Simulation summary

When substitutional N at the O site in a-InGaZnO with In:Ga:Zn = 2:1:2 (fourfold O site in the pristine host, with Zn at 2.01 Å and In at 2.08, 2.19 and 2.24 Å) is calculated with r2SCAN (remark: a learned potential made the glass; not checked against measurements, and a related check on crystals missed; one site in one model), the energy change on filling the oxygen vacancy from ½N2 (charge 0 before and -1 after, Fermi level at the conduction band edge, negative if favourable) is 0.19 eV and the energy change on filling the oxygen vacancy from ½N2 (charge +2 before and -1 after, Fermi level at the conduction band edge, negative if favourable) is -0.64 eV.
When the N_O defect in a-In-Ga-O (In/Ga = 1/1) (at an O site with original bond lengths of 1.84 and 1.85 Å (Ga–O) and 2.18 Å (In–O)) is calculated with DD-PBE0 (remark: a learned potential made the glass; not checked against measurements, and a related check on crystals missed; one site in one model), the energy change on filling the oxygen vacancy from ½N2 (charge 0 before and -1 after, Fermi level at the conduction band edge, negative if favourable) is -0.58 eV and the energy change on filling the oxygen vacancy from ½N2 (charge +2 before and -1 after, Fermi level at the conduction band edge, negative if favourable) is -2.09 eV.
When N on O's site in amorphous Ga-Zn oxide (Ga:Zn = 2:1) (at an O site originally bonded to Ga at 1.84 Å, Ga at 1.86 Å, Ga at 1.89 Å) is calculated with HSE06 (relaxed in HSE06) (remark: a learned potential made the glass; not checked against measurements, and a related check on crystals missed; one site in one model), the energy change on filling the oxygen vacancy from ½N2 (charge 0 before and -1 after, Fermi level at the conduction band edge, negative if favourable) is -1.07 eV and the energy change on filling the oxygen vacancy from ½N2 (charge +2 before and -1 after, Fermi level at the conduction band edge, negative if favourable) is -2.34 eV.
We ran HSE06 on N on O's site in amorphous InGaZnO4 (cooled at 3 K/ps) (at an O site originally bonded to Ga at 1.84 Å, Ga at 1.86 Å, In at 2.20 Å) (remark: a learned potential made the glass; not checked against measurements, and a related check on crystals missed; one site in one model) and found that its energy change on filling the oxygen vacancy from ½N2 (charge 0 before and -1 after, Fermi level at the conduction band edge, negative if favourable) is -0.81 eV and its energy change on filling the oxygen vacancy from ½N2 (charge +2 before and -1 after, Fermi level at the conduction band edge, negative if favourable) is -2.65 eV.
When Cl on O's site in amorphous Ga-Zn oxide (Ga:Zn = 1:2) (at an O site originally bonded to Ga at 1.92 Å, Zn at 1.96 Å, Zn at 1.99 Å, Zn at 2.09 Å) is calculated with HISS (remark: a learned potential made the glass; not checked against measurements; one site in one model; includes a lasting rearrangement of the glass), the energy change on filling the oxygen vacancy from ½Cl2 (charge 0 before and +1 after, Fermi level at the conduction band edge, negative if favourable) is -1.56 eV and the energy change on filling the oxygen vacancy from ½Cl2 (charge +2 before and +1 after, Fermi level at the conduction band edge, negative if favourable) is -3.00 eV.
When the F_O defect in a-In-Zn-O (In/Zn = 2/1) (at an O position whose bonds measured 1.89 and 1.98 Å to Zn and 2.15 and 2.18 Å to In before the defect was created) is calculated with HSE06 (relaxed in HSE06) (remark: a learned potential made the glass; not checked against measurements; one site in one model), the energy change on filling the oxygen vacancy from ½F2 (charge +2 before and +1 after, Fermi level at the conduction band edge, negative if favourable) is -3.27 eV.
We ran HSE06 on the N_O defect in a-In-Zn-O (In/Zn = 1/1) (O site, d(O–Zn) = 1.93, 1.95, 2.18 Å and d(O–In) = 2.05 Å in the defect-free cell) (remark: a learned potential made the glass; not checked against measurements, and a related check on crystals missed; one site in one model) and found that its energy change on filling the oxygen vacancy from ½N2 (charge 0 before and -1 after, Fermi level at the conduction band edge, negative if favourable) is 1.47 eV and its energy change on filling the oxygen vacancy from ½N2 (charge +2 before and -1 after, Fermi level at the conduction band edge, negative if favourable) is 1.90 eV.
We ran DD-PBE0 on substitutional F at the O site in a-InGaZnO with In:Ga:Zn = 5:1:6 (at an O position whose bonds measured 2.02 and 2.03 Å to Zn and 2.17 and 2.19 Å to In before the defect was created) (remark: a learned potential made the glass; not checked against measurements; one site in one model) and found that its energy change on filling the oxygen vacancy from ½F2 (charge 0 before and +1 after, Fermi level at the conduction band edge, negative if favourable) is -4.39 eV and its energy change on filling the oxygen vacancy from ½F2 (charge +2 before and +1 after, Fermi level at the conduction band edge, negative if favourable) is -4.43 eV.
We ran HISS on the F_O defect in a-In-Ga-O (In/Ga = 3/1) (at an O site with original bond lengths of 1.81 and 1.99 Å (Ga–O) and 2.10 Å (In–O)) (remark: a learned potential made the glass; not checked against measurements; one site in one model) and found that its energy change on filling the oxygen vacancy from ½F2 (charge 0 before and +1 after, Fermi level at the conduction band edge, negative if favourable) is -4.40 eV and its energy change on filling the oxygen vacancy from ½F2 (charge +2 before and +1 after, Fermi level at the conduction band edge, negative if favourable) is -4.62 eV.
We ran HISS on the N_O defect in a-Ga-Zn-O (Ga/Zn = 1/1) (at an O site with original bond lengths of 1.80 and 1.83 Å (Ga–O) and 1.95 Å (Zn–O)) (remark: a learned potential made the glass; not checked against measurements, and a related check on crystals missed; one site in one model) and found that its energy change on filling the oxygen vacancy from ½N2 (charge 0 before and -1 after, Fermi level at the conduction band edge, negative if favourable) is -0.28 eV and its energy change on filling the oxygen vacancy from ½N2 (charge +2 before and -1 after, Fermi level at the conduction band edge, negative if favourable) is -2.37 eV.
When substitutional Cl at the O site in a-InGaZnO with In:Ga:Zn = 2:3:1 (at an O site with original bond lengths of 1.84 and 1.87 Å (Ga–O) and 2.07 Å (In–O)) is calculated with DD-PBE0 (remark: a learned potential made the glass; not checked against measurements; one site in one model), the energy change on filling the oxygen vacancy from ½Cl2 (charge 0 before and +1 after, Fermi level at the conduction band edge, negative if favourable) is -0.51 eV and the energy change on filling the oxygen vacancy from ½Cl2 (charge +2 before and +1 after, Fermi level at the conduction band edge, negative if favourable) is -2.99 eV.
When the N_O defect in a-Ga-Zn-O (Ga/Zn = 1/5) (avg. of 4 sites, 1 Ga + 3 Zn around the substituted O position) is calculated with HSE06 (remark: a learned potential made the glass; not checked against measurements, and a related check on crystals missed), the energy change on filling the oxygen vacancy from ½N2 (charge 0 before and -1 after, Fermi level at the conduction band edge, negative if favourable) is -0.01 eV and the energy change on filling the oxygen vacancy from ½N2 (charge +2 before and -1 after, Fermi level at the conduction band edge, negative if favourable) is -1.05 eV.
When F on O's site in amorphous In-Ga-Zn oxide (In:Ga:Zn = 1:1:2) (at an O site originally bonded to Ga at 1.90 Å, Zn at 2.08 Å, In at 2.09 Å, Zn at 2.25 Å) is calculated with HSE06 (remark: a learned potential made the glass; not checked against measurements; one site in one model; includes a lasting rearrangement of the glass), the energy change on filling the oxygen vacancy from ½F2 (charge 0 before and +1 after, Fermi level at the conduction band edge, negative if favourable) is -3.53 eV and the energy change on filling the oxygen vacancy from ½F2 (charge +2 before and +1 after, Fermi level at the conduction band edge, negative if favourable) is -3.75 eV.
When substitutional F at the O site in a-InGaZnO with In:Ga:Zn = 10:1:1 (3-fold O site, pre-defect bonds to In of 2.07/2.10/2.16 Å) is calculated with r2SCAN (remark: a learned potential made the glass; not checked against measurements; one site in one model), the energy change on filling the oxygen vacancy from ½F2 (charge 0 before and +1 after, Fermi level at the conduction band edge, negative if favourable) is -5.23 eV and the energy change on filling the oxygen vacancy from ½F2 (charge +2 before and +1 after, Fermi level at the conduction band edge, negative if favourable) is -4.26 eV.
We ran r2SCAN on the F_O defect in a-In-Ga-O (In/Ga = 1/5) (at an O site with original bond lengths of 1.83 and 1.85 Å (Ga–O) and 2.13 Å (In–O)) (remark: a learned potential made the glass; not checked against measurements; one site in one model) and found that its energy change on filling the oxygen vacancy from ½F2 (charge 0 before and +1 after, Fermi level at the conduction band edge, negative if favourable) is -4.24 eV and its energy change on filling the oxygen vacancy from ½F2 (charge +2 before and +1 after, Fermi level at the conduction band edge, negative if favourable) is -5.94 eV.
We ran HSE06 on the Cl_O defect in a-In-Zn-O (In/Zn = 1/3) (site: O, original first shell: 3 Zn at 1.98/2.03/2.04 Å + 1 In at 2.06 Å) (remark: a learned potential made the glass; not checked against measurements; one site in one model) and found that its energy change on filling the oxygen vacancy from ½Cl2 (charge 0 before and +1 after, Fermi level at the conduction band edge, negative if favourable) is -1.40 eV and its energy change on filling the oxygen vacancy from ½Cl2 (charge +2 before and +1 after, Fermi level at the conduction band edge, negative if favourable) is -0.76 eV.
We ran HISS on the N_O defect in a-In-Ga-O (In/Ga = 2/1) (at an O site with original bond lengths of 1.86 and 1.94 Å (Ga–O) and 2.26 Å (In–O)) (remark: a learned potential made the glass; not checked against measurements, and a related check on crystals missed; one site in one model) and found that its energy change on filling the oxygen vacancy from ½N2 (charge 0 before and -1 after, Fermi level at the conduction band edge, negative if favourable) is -1.15 eV and its energy change on filling the oxygen vacancy from ½N2 (charge +2 before and -1 after, Fermi level at the conduction band edge, negative if favourable) is 0.08 eV.
When substitutional N at the O site in a-InGaZnO with In:Ga:Zn = 1:4:1 (at an O site with original bond lengths of 1.83 and 1.87 Å (Ga–O) and 2.25 Å (In–O)) is calculated with HISS (remark: a learned potential made the glass; not checked against measurements, and a related check on crystals missed; one site in one model), the energy change on filling the oxygen vacancy from ½N2 (charge 0 before and -1 after, Fermi level at the conduction band edge, negative if favourable) is -0.96 eV and the energy change on filling the oxygen vacancy from ½N2 (charge +2 before and -1 after, Fermi level at the conduction band edge, negative if favourable) is -2.57 eV.
When N on O's site in amorphous In-Ga-Zn oxide (In:Ga:Zn = 1:1:4) (at an O site originally bonded to Ga at 1.85 Å, Ga at 1.85 Å, Zn at 1.92 Å) is calculated with HSE06 (remark: a learned potential made the glass; not checked against measurements, and a related check on crystals missed; one site in one model), the energy change on filling the oxygen vacancy from ½N2 (charge 0 before and -1 after, Fermi level at the conduction band edge, negative if favourable) is -0.44 eV and the energy change on filling the oxygen vacancy from ½N2 (charge +2 before and -1 after, Fermi level at the conduction band edge, negative if favourable) is -0.73 eV.
We ran DD-PBE0 on substitutional F at the O site in a-InGaZnO with In:Ga:Zn = 1:2:1 (O site with Zn–O = 1.99 Å, In–O = 2.16, 2.23 Å and Ga–O = 2.18 Å before defect formation) (remark: a learned potential made the glass; not checked against measurements; one site in one model) and found that its energy change on filling the oxygen vacancy from ½F2 (charge 0 before and +1 after, Fermi level at the conduction band edge, negative if favourable) is -4.24 eV and its energy change on filling the oxygen vacancy from ½F2 (charge +2 before and +1 after, Fermi level at the conduction band edge, negative if favourable) is -5.90 eV.
When F on O's site in amorphous In-Ga-Zn oxide (In:Ga:Zn = 2:1:3) (mean over sites) is calculated with HISS (remark: a learned potential made the glass; not checked against measurements), the energy change on filling the oxygen vacancy from ½F2 (charge 0 before and +1 after, Fermi level at the conduction band edge, negative if favourable) is -4.57 eV.
When substitutional Cl at the O site in a-InGaZnO with In:Ga:Zn = 1:3:6 (fourfold O site in the pristine host, with Ga at 1.84 Å and Zn at 1.99, 2.01 and 2.07 Å) is calculated with HSE06 (remark: a learned potential made the glass; not checked against measurements; one site in one model), the energy change on filling the oxygen vacancy from ½Cl2 (charge 0 before and +1 after, Fermi level at the conduction band edge, negative if favourable) is -2.01 eV and the energy change on filling the oxygen vacancy from ½Cl2 (charge +2 before and +1 after, Fermi level at the conduction band edge, negative if favourable) is -2.19 eV.
When substitutional F at the O site in a-InGaZnO with In:Ga:Zn = 3:2:1 (at an O position whose bonds measured 1.98 and 2.11 Å to Ga and 2.12 and 2.19 Å to In before the defect was created) is calculated with HISS (remark: a learned potential made the glass; not checked against measurements; one site in one model), the energy change on filling the oxygen vacancy from ½F2 (charge 0 before and +1 after, Fermi level at the conduction band edge, negative if favourable) is -4.36 eV and the energy change on filling the oxygen vacancy from ½F2 (charge +2 before and +1 after, Fermi level at the conduction band edge, negative if favourable) is -4.98 eV.
When the N_O defect in a-In-Zn-O (In/Zn = 5/1) (at an O position whose bonds measured 1.97 and 2.01 Å to Zn and 2.16 and 2.18 Å to In before the defect was created) is calculated with HSE06 (relaxed in HSE06) (remark: a learned potential made the glass; not checked against measurements, and a related check on crystals missed; one site in one model), the energy change on filling the oxygen vacancy from ½N2 (charge 0 before and -1 after, Fermi level at the conduction band edge, negative if favourable) is 0.35 eV and the energy change on filling the oxygen vacancy from ½N2 (charge +2 before and -1 after, Fermi level at the conduction band edge, negative if favourable) is 1.57 eV.
We ran HSE06 (relaxed in HSE06) on the F_O defect in a-In-Ga-O (In/Ga = 1/2) (at an O position whose bonds measured 1.89 and 2.10 Å to Ga and 2.21 and 2.24 Å to In before the defect was created) (remark: a learned potential made the glass; not checked against measurements; one site in one model) and found that its energy change on filling the oxygen vacancy from ½F2 (charge 0 before and +1 after, Fermi level at the conduction band edge, negative if favourable) is -4.60 eV and its energy change on filling the oxygen vacancy from ½F2 (charge +2 before and +1 after, Fermi level at the conduction band edge, negative if favourable) is -4.32 eV.
We ran HISS on N on O's site in amorphous In-Ga-Zn oxide (In:Ga:Zn = 5:1:3) (at an O site originally bonded to Ga at 1.79 Å, Zn at 1.88 Å, In at 2.10 Å) (remark: a learned potential made the glass; not checked against measurements, and a related check on crystals missed; one site in one model) and found that its energy change on filling the oxygen vacancy from ½N2 (charge 0 before and -1 after, Fermi level at the conduction band edge, negative if favourable) is 1.10 eV and its energy change on filling the oxygen vacancy from ½N2 (charge +2 before and -1 after, Fermi level at the conduction band edge, negative if favourable) is 1.10 eV.
When F_O in a-Ga2O3 (3-fold O site, pre-defect bonds to Ga of 1.90/1.90/1.98 Å) is calculated with r2SCAN (remark: a learned potential made the glass; not checked against measurements; one site in one model), the energy change on filling the oxygen vacancy from ½F2 (charge 0 before and +1 after, Fermi level at the conduction band edge, negative if favourable) is -4.36 eV and the energy change on filling the oxygen vacancy from ½F2 (charge +2 before and +1 after, Fermi level at the conduction band edge, negative if favourable) is -5.04 eV.
When the Cl_O defect in a-Ga-Zn-O (Ga/Zn = 5/1) (3-fold O site, pre-defect bonds to Ga of 1.83/1.84/1.92 Å) is calculated with HISS (remark: a learned potential made the glass; not checked against measurements; one site in one model), the energy change on filling the oxygen vacancy from ½Cl2 (charge 0 before and +1 after, Fermi level at the conduction band edge, negative if favourable) is 0.71 eV and the energy change on filling the oxygen vacancy from ½Cl2 (charge +2 before and +1 after, Fermi level at the conduction band edge, negative if favourable) is -2.77 eV.
We ran DD-PBE0 on the N_O defect in a-In-Zn-O (In/Zn = 1/2) (on the site of a host O formerly bound to Zn (1.88 Å), Zn (1.92 Å), Zn (1.94 Å) and Zn (2.12 Å)) (remark: a learned potential made the glass; not checked against measurements, and a related check on crystals missed; one site in one model) and found that its energy change on filling the oxygen vacancy from ½N2 (charge 0 before and -1 after, Fermi level at the conduction band edge, negative if favourable) is 0.78 eV and its energy change on filling the oxygen vacancy from ½N2 (charge +2 before and -1 after, Fermi level at the conduction band edge, negative if favourable) is 0.96 eV.
When substitutional N at the O site in a-InGaZnO with In:Ga:Zn = 2:1:1 (fourfold O site in the pristine host, with Zn at 1.94 Å and In at 2.12, 2.14 and 2.19 Å) is calculated with DD-PBE0 (remark: a learned potential made the glass; not checked against measurements, and a related check on crystals missed; one site in one model), the energy change on filling the oxygen vacancy from ½N2 (charge 0 before and -1 after, Fermi level at the conduction band edge, negative if favourable) is -0.10 eV and the energy change on filling the oxygen vacancy from ½N2 (charge +2 before and -1 after, Fermi level at the conduction band edge, negative if favourable) is -1.10 eV.
When N on O's site in amorphous In-Ga-Zn oxide (In:Ga:Zn = 1:3:2) (at an O site originally bonded to Ga at 1.85 Å, Ga at 1.87 Å, Ga at 1.89 Å) is calculated with HISS (remark: a learned potential made the glass; not checked against measurements, and a related check on crystals missed; one site in one model), the energy change on filling the oxygen vacancy from ½N2 (charge 0 before and -1 after, Fermi level at the conduction band edge, negative if favourable) is -2.06 eV and the energy change on filling the oxygen vacancy from ½N2 (charge +2 before and -1 after, Fermi level at the conduction band edge, negative if favourable) is -2.33 eV.
We ran HSE06 (relaxed in HSE06) on substitutional N at the O site in a-InGaZnO with In:Ga:Zn = 3:1:1 (at an O position whose bonds measured 2.00 and 2.06 Å to Zn and 2.12 and 2.21 Å to In before the defect was created) (remark: a learned potential made the glass; not checked against measurements, and a related check on crystals missed; one site in one model) and found that its energy change on filling the oxygen vacancy from ½N2 (charge 0 before and -1 after, Fermi level at the conduction band edge, negative if favourable) is 0.38 eV and its energy change on filling the oxygen vacancy from ½N2 (charge +2 before and -1 after, Fermi level at the conduction band edge, negative if favourable) is 0.65 eV.